First-principles data

When TlKI₂ [R3̄m] is calculated with HSE, the calculated minimum direct energy gap is 3.826 eV, the modulus of rigidity (Hill average) is 5.89 GPa, the E_VRH is 15.27 GPa, the elastic modulus C11 is 19.81 GPa, the elastic modulus C12 is 7.14 GPa and the elastic modulus C13 is 10.31 GPa.

We ran LDA (VWN) on CoIrHf₆ [I4/mmm] and found that its net spin moment is 0.04 Bohr magnetons per atom.

When OsN₃O₃Br [P6₃mc] is calculated with EV93, the calculated minimum direct energy gap is 1.248 eV.

We ran HSE on ZrCaO₃ [P4/mbm] and found that its a-axis lattice constant is 5.658 angstrom, its cell length c is 4.116 angstrom, its density ρ is 4.519 g/cm3 and its average nearest-neighbor distance is 2.156 angstrom. Experimentally, ZrCaO3 (perovskite type, Pnma) has a density of 4.621 g/cm³ (X-ray cell volume).

We ran vdW-DF2 on CrFrF₆ [R3̄m] (FM spin arrangement) and found that its spin polarization near E_F is 99.46 % and its maximum site-projected spin moment is 0.976 μB.

We ran SevenNet-l3i5 (machine-learned potential) on ZnGeO₃ [R32] (cell parameters taken from NiGeO₃) and found that its elastic modulus C44 is 69.01 GPa, its isotropic Poisson ratio (VRH) is 0.354, its polycrystalline longitudinal elastic wave velocity v_l is 6.992 km/s, its polycrystalline shear wave velocity is 3.321 km/s and its Debye temperature (elastic) is 518.6 K.

We ran SevenNet-l3i5 (machine-learned potential) on Sn₄Ni₂Pt [R3̄m] (remark: without LO-TO splitting) and found that its top zone-centre optical mode is 189 1/cm.

When GaAuCl₄ [P1̄] is calculated with rev-vdW-DF2 (remark: doubtful), the hole effective mass (harmonic mean over directions) is 3.633 m₀.

When ordered Mg₀.₅Zn₀.₅Se [P4/mmm] is calculated with BEEF-vdW, the average volume per atom is 20.6 Å³ per atom.

We ran LDA on AlInCu₂Se₄ [Aem2] (remark: doubtful: it includes the strain energy of another functional's geometry) and found that its ΔH_f is -0.47 eV atom⁻¹.

When Cr₂MnO₈ [P3̄] (120° spin spiral) is calculated with rev-vdW-DF2, the maximum site-projected spin moment is 2.477 μB and the energy relative to the ferromagnetically initialized state is 4.048 meV per Mn atom.

When CuV₃N [Pm3̄m] is calculated with GGA-PBEsol, the N(E) within ~0.2 eV of E_F is 1.023 states/eV per atom, the modulus of rigidity (Hill average) is 94.24 GPa, the E_VRH is 249.4 GPa, the elastic modulus C11 is 401.4 GPa, the elastic modulus C12 is 151.9 GPa and the elastic modulus C44 is 78.02 GPa.

When Mn4Si7 [P-4c2] (-1.6% uniaxial strain along [001]) is calculated with GGA-PBEsol (remark: doubtful), the direction-averaged optical dielectric constant is 25.82 and the orientationally averaged refractive index in the long-wavelength limit is 5.081.

We ran MS1 on Au3Mg [I4/mmm] and found that its N(E) within ~0.2 eV of E_F is 0.299 states/eV per atom and its average Fermi velocity is 10.77 10⁵ m/s.

When Zn₃CaO₄ [Cm] is calculated with r²SCAN, the ΔH_f is -1.95 eV atom⁻¹.

We ran GGA-PBEsol on InPt₅Ge [P4/mmm] (+1.5% (001) biaxial strain, out-of-plane dimension fixed) and found that its N(E) within ~0.2 eV of E_F is 0.524 states/eV per atom, its strain energy is 10.56 meV atom⁻¹ and its average in-plane stress (tensile positive) is 6.674 GPa.

We ran SOGGA on ordered TiBr₂.₅Cl₀.₅ [Amm2] (remark: doubtful: it includes the strain energy of another functional's geometry) and found that its ΔH_f is -1.45 eV atom⁻¹.

When Ni₂Co₂GeSi [P4mm] (cell parameters taken from Pt₂Ni₂GeSi) is calculated with HSE, the N(E) within ~0.2 eV of E_F is 0.355 states/eV per atom, the spin polarization near E_F is -5.11 % and the maximum site-projected spin moment is 2.078 μB.

When Al₂Au₃PdZr₂ [P3m1] is calculated with EAM (force field), the modulus of rigidity (Hill average) is 14.05 GPa, the E_VRH is 40.23 GPa, the elastic modulus C11 is 108.3 GPa, the elastic modulus C12 is 96.90 GPa, the elastic modulus C13 is 77.72 GPa and the elastic modulus C33 is 179.0 GPa.

When Ti5Au [C2/m] is calculated with HSE, the calculated bandgap is 0.00 eV.

When HfZrNi2Si4 [P4mm] (at 2 GPa) is calculated with r²SCAN, the average volume per atom is 14.8 Å³ per atom.

We ran PET-OMat-S (machine-learned potential) on AlCu₂Nb [P4/mmm] and found that its bulk modulus B_0 is 147 GPa.

We ran OFR2 on Mo2Cr2C3 [C2/m] and found that its ΔH_f is -0.07 eV atom⁻¹.

When Au₆Ba₂SiGe [P4mm] is calculated with r²SCAN, the N(E) within ~0.2 eV of E_F is 0.469 states/eV per atom.